Simulation summary

A-type La2O3, pair made of a Zr atom occupying a La lattice site and a vacant O site, charge 0, spin 1/2, on the O site with 4 La at a mean 2.39 Å, about Cs symmetry, nucleus: La with 7 O at 2.37 to 2.88 Å, 3.62 Å from the atom with the most spin, mean of 2 alike | HSE06 hybrid DFT (remark: hardly checked against measurements for such a metal; this charge is never the stable one; the orbital term is left out, and may be large; the isotropic part lacks core polarization) | principal ¹³⁹La hyperfine value (smallest in size): -9.41 MHz | principal ¹³⁹La hyperfine value (middle in size): -15.7 MHz | principal ¹³⁹La hyperfine value (largest in size): -17.2 MHz
monoclinic HfO2, pair made of a La atom occupying a Hf lattice site and a Nb atom occupying a Hf lattice site, charge +2, spin 1, about C1 symmetry, nucleus: La with 7 O at 2.31 to 2.43 Å, part of the defect, 4.3 Å from the atom with the most spin | HSE06 hybrid DFT (remark: the isotropic part lacks core polarization) | principal ¹³⁹La hyperfine value (smallest in size): 45.9 MHz | principal ¹³⁹La hyperfine value (middle in size): 53.3 MHz | principal ¹³⁹La hyperfine value (largest in size): 102 MHz